Simulation summary

We ran a mean-field microkinetic model on r2SCAN+rVV10//rev-vdW-DF2 (worse than guessing on published processes) on TiSi thermal ALD on TiSi(210), Si-terminated (axes b < c < a), dosing TiI4, then SiCl4, then H2 (doses: 10 Pa for 2 s then 100 Pa for 10 s then 100 Pa for 10 s, with 5 s purges) (remark: this model missed its lab check; some by-products' volatility is assumed; no growth of TiSi; that may be false, as this functional puts deposition too far uphill; not yet steady; the outcome rests on a by-product's vapour pressure, which is very unsure) and found that its net Si growth per cycle (200 °C) is 0.033 atoms/nm² and its net Ti growth per cycle (200 °C) is 0.00 atoms/nm².